[DFT-r2SCAN] Be1 Si1 Sr2 (R3m, #160): largest local moment = 0.05 μB, μ_0M = 0.01 T, magnitude of the spin polarisation P at the Fermi energy = 28 %, E(lowest non-FM order) − E(FM) = 7 meV per magnetic atom
[DFT-PBEsol] TiVSi (P-62m): shear modulus of elasticity = 82 GPa, E = 213 GPa
[DFT-r2SCAN] Bi2 Pd15 Sr3 (P4/mmm, #123): shear modulus of elasticity = 36 GPa, E = 97 GPa
[r²SCAN+U] LiVO(PO4) (P-1): ΔG_OH* = 0.85 eV, oxygen evolution overpotential η = 1.53 V, reaction Gibbs energy ΔG of the OH-to-O step = 1.24 eV
[DFT-r2SCAN] Cu3 S2 Se2 Ta1 (F-43m, #216): r2SCAN-calculated ε_inf = 6.22
[DFT-r2SCAN] Cu1 Mn3 (P4/nmm, #129), (110) surface plane: surface formation energy = 1.52 J m⁻²
[r²SCAN+rVV10] PrCdPSe (P3m1) (remark: 4f moments left out): magnetic moment per atom = 0.00 μ_B/atom
[DFT-r2SCAN] H6 Ir1 Y1 (R-3m, #166): ρ_calc = 7.13 g/cm3, E_compound − E_competing phases = -43 meV per atom, cohesive energy of the solid = 3.68 eV/atom
[DFT-r2SCAN] Nb3 Pd7 Te2 (Immm, #71): magnetic moment per atom = 0.00 μ_B/atom
[DFT-r2SCAN] Fe5Ni3 (P4/mmm), (110) surface: surface formation energy = 2.30 J m⁻²
[DFT-r2SCAN] Ag1 B1 O2 (Cc, #9), (110) surface plane: surface formation energy = 0.39 J m⁻²
[DFT-r2SCAN] Ba1 Co2 P2 (I4/mmm, #139), (103) surface plane, NM calculation: surface formation energy = 0.96 J m⁻²
[DFT-r2SCAN] B1 Bi1 O3 (P2_1/c, #14): magnetic moment per atom = 0.00 μ_B/atom
[DFT-r2SCAN] Hf5 N4 Sn2 (P-6m2, #187): shear modulus of elasticity = 103 GPa, E = 257 GPa
[DFT-r2SCAN] Mo1 N2 Ti1 (Imm2, #44): atomic volume = 9.8 Å3/atom
[r²SCAN+rVV10] GaAsO4 (Cmcm): shear modulus of elasticity = 67 GPa, E = 167 GPa